Calculated properties

transition-state theory on r2SCAN+rVV10 (no better than guessing on published processes) predicts that the initial uptake of tetrakis(dimethylamido)hafnium after the inhibitor acetic acid (100 Pa; a full layer wherever it stays) on W(110) (clean) vs. a-TiO2 (4.1 OH nm⁻²) (precursor at 10 Pa) (remark: this method missed its lab check on sticking probabilities; first steps on ideal surfaces, not a film's selectivity; one patch of a glass that a learned potential made; the limits are for a further step that takes 1 s or no time; this approach missed its lab check on selectivity; uptake on TiO2 is rough; uptake on W(110) is rough) has a log10 uptake-rate ratio, W(110) over TiO2, at 150 °C (lower bound) of -27.3, a log10 uptake-rate ratio, W(110) over TiO2, at 250 °C (lower bound) of -22.4, a log10 uptake-rate ratio, W(110) over TiO2, at 350 °C (lower bound) of -19.1, an upper limit of the log10 uptake-rate ratio W(110)/TiO2 at 150 °C of -19.1, an upper limit of the log10 uptake-rate ratio W(110)/TiO2 at 250 °C of -13.3 and an upper limit of the log10 uptake-rate ratio W(110)/TiO2 at 350 °C of -9.3.